Calculated properties

Calculations on Zr5Zn (space group P4/mmm) with r2SCAN yield a formation energy of -0.1 eV per atom.